| Crystal | Symmetry | Case | Method | Remark | Result |
|---|---|---|---|---|---|
| NbAl3 | I4/mmm, #139 | bound F–vacancy pair, with the vacancy on the Nb site,, F uptake from HF with H2 evolution, at a site bordered by 2 Al, counting the cost of creating the vacancy by moving one Nb to its elemental phase | r2SCAN+rVV10 on rescaled r2SCAN geometries | not checked against measurements | energy of solution ΔE_sol (ZPE not included) 2.50 eV; energy of dissolution (r2SCAN ZPVE included) 2.43 eV |
| TiN | Fm-3m | Zn on N's site | PBEsol on r2SCAN geometries | not checked against measurements | heat of solution of zinc (references: bulk Zn, N2) 7.06 eV |
| additional Ga atom in organosilicate glass (SiCOH) with a 25% fraction of CH2 bridging groups | - | defect charge +2, EF at mid-gap, mean over cells (lowest-energy site in each) | r2SCAN | not checked against measurements; the glass is a bond-switching model | solution energy relative to bulk Ga 5.27 eV; solution energy relative to an isolated Ga atom 2.43 eV |
| interstitial Ga in organosilicate glass (SiCOH) with a CH3/Si ratio of 2/3 | - | defect charge +2, EF at mid-gap, mean over cells (lowest-energy site in each) | r2SCAN | not checked against measurements; the glass is a bond-switching model | solution energy relative to bulk Ga 4.87 eV; solution energy relative to an isolated Ga atom 2.03 eV |